Q: What does HSE06 on r2SCAN+rVV10 geometries give for substitutional nitrogen at the O site in the 180° polarization domain wall lying on (010) in Pca2_1 Hf0.5Zr0.5O2 (tetragonal distortion pattern retained, polar layers in registry, alternating cation planes along [001], q = -1, defect at fractional coordinates (0.25, 0.75, 0.25) of the nonpolar parent, 3-coordinate O site, 53 Å² of wall per defect) (remark: not checked against measurements; uncorrected for its images' field, which can attract the wall)?
A: The size of its energy difference between the two domains is 0.026 eV.

Task: estimate the PBEsol on r2SCAN+rVV10 geometries result for La in place of Hf paired with a vacancy of O at the 180° domain wall on (100) in polar orthorhombic (Pca21) Hf0.5Zr0.5O2 (with the tetragonal pattern kept and the polar layers in register, cations ordered in planes that alternate along c, charge +1, defect at (0, 0, 0) and (0.25, -0.25, -0.25) of the non-polar parent's cell, 3-fold O site, one defect per 51 Å² of wall) (remark: not checked against measurements; uncorrected for its images' field, which can attract the wall).
Answer: size of its energy difference between the two domains 0.707 eV

Q: What does PBEsol on r2SCAN+rVV10 geometries give for La substituting for Zr paired with an O vacancy at the 180° domain wall on (100) in polar orthorhombic (Pca2₁) ZrO2 (X2^- mode keeps its sign across the DW, polar layers unshifted, q = +1, pair at (0, 0, 0) and (0.25, -0.25, 0.25) in the nonpolar reference cell, O_3c site, 1 pair/51 Å² of DW) (remark: not checked against measurements; the defect changes its form as the wall passes; the defect's form is only metastable; uncorrected for its images' field, which can attract the wall)?
A: The size of its energy difference between the two domains is 0.399 eV.

Task: estimate the r2SCAN on r2SCAN+rVV10 geometries result for Al in place of Hf paired with a vacancy of O at the 180° domain wall on (100) in polar orthorhombic (Pca21) Hf0.5Zr0.5O2 (with the tetragonal pattern reversed and the polar layers in register, cations ordered in planes that alternate along c, charge +1, defect at (0, 0, 0) and (-0.25, -0.25, 0.25) of the non-polar parent's cell, 3-fold O site, one defect per 51 Å² of wall) (remark: not checked against measurements; uncorrected for its images' field, which can attract the wall).
Answer: size of its energy difference between the two domains 0.020 eV

Task: estimate the HSE06 on r2SCAN+rVV10 geometries result for Al substituting for Hf paired with an O vacancy at the 180° domain wall on (010) in polar orthorhombic (Pca2₁) HfO2 (Pbca-type wall reversing the tetragonal pattern but keeping polar-layer registry, q = +1 complex involving a 3-coordinate O site, at (0, 0, 0) and (-0.25, -0.25, 0.25) in the paraelectric parent cell, one per 53 Å² of wall) (remark: not checked against measurements; uncorrected for its images' field, which can attract the wall).
Answer: size of its energy difference between the two domains 0.001 eV

Q: What does r2SCAN+rVV10 give for substitutional yttrium at the Hf site in the 180° polarization domain wall lying on (100) in Pca2_1 Hf0.5Zr0.5O2 (no reversal of the tetragonal pattern, no shift between polar layers, [001]-ordered alternating cation planes, defect charge -1 e, site (0, 0, 0) in the nonpolar parent cell, areal defect density on the wall 1/(51 Å²)) (remark: not checked against measurements; the two domains differ here, though by symmetry they shouldn't; uncorrected for its images' field, which can attract the wall)?
A: The size of its energy difference between the two domains is 0.034 eV.

Q: What does LDA on r2SCAN+rVV10 geometries give for Si in place of Hf at the 180° domain wall on (110) in polar orthorhombic (Pca21) Hf0.5Zr0.5O2 (with the tetragonal pattern reversed and the polar layers in register, cations ordered in planes that alternate along c, charge 0, defect at (0, 0, 0) of the non-polar parent's cell, one defect per 74 Å² of wall) (remark: not checked against measurements)?
A: The size of its energy difference between the two domains is 0.001 eV.

Q: What does r2SCAN on r2SCAN+rVV10 geometries give for As_N substitutional defect at the 180° DW on (10-10) in wz-AlN (zigzag inversion domain boundary (IDB*), charge state q = 0, one defect per 185 Å² of wall) (remark: not checked against measurements)?
A: The size of its energy difference between the two domains is 0.000 eV.